DFT results

r2SCAN+rVV10 run on SrPdBi2 [P4/nmm, tetragonal] finished: average Bader charge of Sr = 1.37 e, average Bader charge of Pd = -0.61 e, average Bader charge of Bi = -0.38 e
r²SCAN run on Au7GeBi2 [P-4m2, tetragonal] finished: number of electrons in occupied 6s states per Bi atom = 2.0, Bi 6s-band center vs. EF (occupied states) = -11.12 eV, number of electrons in occupied 6p states per Bi atom = 3.1, Bi 6p-band center vs. EF (occupied states) = -3.46 eV
r²SCAN run on FeNi6Sn [P-6m2, hexagonal] finished: magnetic moment = 0.76 μB per atom
r2SCAN+rVV10 run on SrCaCdBiAs [Cmc2_1, orthorhombic] finished: number of electrons in occupied 4d states per Cd atom = 10, mean energy of the filled cadmium 4d states measured from the valence band edge = -9.25 eV, number of electrons in occupied 6s states per Bi atom = 1.8, mean energy of the filled bismuth 6s states measured from the valence band edge = -10.86 eV, number of electrons in occupied 6p states per Bi atom = 4.7, mean energy of the filled bismuth 6p states measured from the valence band edge = -2.05 eV
r2SCAN+U+rVV10 run on Tl2MnBr4Cl [P4/mmm, tetragonal] finished: 400–700 nm absorption cross section per volume of a sphere in water in the small-particle limit = 2.4 μm²/μm³, 700–1350 nm absorption cross section per volume of a sphere in water in the small-particle limit = 7.3 μm²/μm³
r²SCAN run on Ca2Pt4GaGe3 [P-4m2] finished: average Bader charge of Ca = 1.46 e, average Bader charge of Pt = -1.11 e, average Bader charge of Ga = 0.57 e, average Bader charge of Ge = 0.32 e
r²SCAN run on Sr2AgIn7 [P-4m2] finished: formation enthalpy = -0.40 eV atom⁻¹
r²SCAN run on RhPt2 [P-3m1] finished: electric field gradient Vzz at Rh = 2.26 ×10²¹ V/m², EFG asymmetry parameter η at the Rh site = 0.00